r²SCAN+U run on MgCo2(PO4)2 (C2/c, No. 15) finished: valence band edge splitting ΔEv between spin channels = 0.25 eV, opposite-spin conduction band edge above the CBM = 1.02 eV
r²SCAN+U run on Na2NpCl5 (Cmcm) finished: valence band edge splitting ΔEv between spin channels = 1.82 eV, opposite-spin conduction band edge above the CBM = 0.80 eV
r²SCAN+U+rVV10 run on Ni(NO3)2·2H2O (P21/c, No. 14) finished: valence band edge splitting ΔEv between spin channels = 0.60 eV, opposite-spin conduction band edge above the CBM = 0.07 eV
r2SCAN run on Eu(TeO3)Br (Pnma, No. 62) finished: valence band edge splitting ΔEv between spin channels = 0.20 eV, opposite-spin conduction band edge above the CBM = 3.76 eV
r2SCAN run on NdCrOS2 (C2/m, No. 12) finished: valence band edge splitting ΔEv between spin channels = 0.06 eV, opposite-spin conduction band edge above the CBM = 0.42 eV
r²SCAN+U+rVV10 run on TlCuFeBr5 (C2/c, No. 15) finished: valence band edge splitting ΔEv between spin channels = 0.07 eV, opposite-spin conduction band edge above the CBM = 3.43 eV
r²SCAN+U run on NaCe(CO3)2 (Pmc21, No. 26) finished: valence band edge splitting ΔEv between spin channels = 1.84 eV, opposite-spin conduction band edge above the CBM = 0.86 eV
r²SCAN+U run on SrCoNpO5 (C2/c, No. 15) finished: valence band edge splitting ΔEv between spin channels = 0.34 eV, opposite-spin conduction band edge above the CBM = 0.44 eV
r²SCAN+U+rVV10 run on MgMn4Cr2O12 (C2, No. 5) finished: valence band edge splitting ΔEv between spin channels = 1.13 eV, opposite-spin conduction band edge above the CBM = 0.86 eV
r2SCAN run on Sr3CdIrO6 (R-3c, No. 167) finished: valence band edge splitting ΔEv between spin channels = 0.17 eV, opposite-spin conduction band edge above the CBM = 1.78 eV
r²SCAN+rVV10 run on C8H10FeN4O6S2 (P-1, No. 2) finished: valence band edge splitting ΔEv between spin channels = 1.15 eV, opposite-spin conduction band edge above the CBM = 0.46 eV
r²SCAN+rVV10 run on Cs4USe4 (I-42m, No. 121) finished: valence band edge splitting ΔEv between spin channels = 0.68 eV, opposite-spin conduction band edge above the CBM = 0.92 eV
r²SCAN+U+rVV10 run on Ra2CuCl6 (P21/c, No. 14) finished: valence band edge splitting ΔEv between spin channels = 0.05 eV, opposite-spin conduction band edge above the CBM = 3.79 eV
r²SCAN+U run on KU2(PO4)3 (R-3c, No. 167) finished: valence band edge splitting ΔEv between spin channels = 2.09 eV, opposite-spin conduction band edge above the CBM = 0.83 eV
r2SCAN run on K3Eu(PO4)2 (P21/m, No. 11) finished: valence band edge splitting ΔEv between spin channels = 0.07 eV, opposite-spin conduction band edge above the CBM = 3.94 eV
r²SCAN+U run on GdVF6 (Fm-3m, No. 225) finished: valence band edge splitting ΔEv between spin channels = 3.09 eV, opposite-spin conduction band edge above the CBM = 1.16 eV